monoclinic ZnZrNb₂O₈ (space group #15) by r2SCAN+rVV10 -> ΔE_f -3.0 eV/atom
cubic ordered In₀.₈₇₅Ga₀.₁₂₅As (space group #216) by HSE06+D3 -> average volume per atom 27 Å³/atom
hexagonal Sc₆IrSb₂ (space group #189), (213̄0) slab by r2SCAN+rVV10 -> γ_surf 1.3 J/m^2
tetragonal CuZn₂GaSe₄ (space group #82) by HSE -> calculated smallest direct gap 1.64 eV, calculated density 5.31 g cm⁻³, formation energy with respect to competing phases 6 meV per atom
Zn2TiO4 (space group Imma), (101) surface by r²SCAN -> γ_surf 1.1 J/m^2
orthorhombic TaW₂B₄ (space group #71) by r2SCAN+rVV10 -> average volume per atom 10 Å³/atom
FeB-type LaCu by r²SCAN -> average volume per atom 25 Å³/atom
K2In2Te3 (space group C2/m) by an optimally tuned hybrid (PBE-based) -> tuned short-range exact-exchange mixing parameter 35.7 %, spread of the Wannier function used for tuning 3.07 Å²
monoclinic ordered Ba₀.₅Ca₀.₅I₂ (space group #13) by r2SCAN+rVV10 -> net spin moment 0.0 Bohr magnetons per atom
monoclinic Zn₁₆Si₇CO₄₀ (space group #8) by r²SCAN -> modulus of elasticity in shear 32 GPa, Young's modulus (Y) 88 GPa
triclinic Ge₈Si₁₅CS₄₈ (space group #1) by r2SCANh -> net spin moment 0.0 Bohr magnetons per atom
tetragonal BaAl₃Si (space group #107), (110) slab by r²SCAN -> work function φ 3.4 eV